Computed values

We ran harmonic transition-state theory on optB88-vdW//rev-vdW-DF2 on the surface step Rh(acac)3* → Rh(CH3C(O)CHC(CH2)O)(acac)2* + H* on a slab of Rh(211) carrying 5.6 preadsorbed Al atoms per nm² (1.78 nm² cell, acac: acetylacetonate) (remark: the same calculation in rev-vdW-DF2 missed its lab check on clean surfaces' barriers; may be too fast, as any rise to the separated fragments isn't counted) and found that its log10 of the forward rate constant in s⁻¹ at 200 °C is 9.0, its log10 of the forward rate constant in s⁻¹ at 300 °C is 9.6, its log10 of the forward rate constant in s⁻¹ at 400 °C is 10.1 and its log10 of the reactive sticking probability at 300 °C is 0.0.
When the reaction CCCH2CH2CHO* → CCCH2CH2CO* + H* on Ir(100) is calculated with harmonic transition-state theory on RPBE//rev-vdW-DF2, the log10 of the forward rate constant in s⁻¹ at 200 °C is 13.0, the log10 of the forward rate constant in s⁻¹ at 300 °C is 13.1, the log10 of the forward rate constant in s⁻¹ at 400 °C is 13.1 and the log10 of the reverse rate coefficient in s⁻¹ per surface site at 300 °C, for unit coverages of the reacting species is 5.8.
When the reaction Ru(cymene)(chd)* → Ru(chd)* + cymene* on Ru(10-11) (chd: 1,3-cyclohexadiene, cymene: p-cymene) is calculated with harmonic transition-state theory on rev-vdW-DF2 (remark: this method missed its lab check on barriers; the program warned about an electronic state; the path may rise further; only an estimate, as no saddle converged), the log10 of the forward rate constant in s⁻¹ at 200 °C is -1.5, the log10 of the forward rate constant in s⁻¹ at 300 °C is 1.0, the log10 of the forward rate constant in s⁻¹ at 400 °C is 2.8 and the log10 of the reactive sticking probability at 300 °C is -0.2.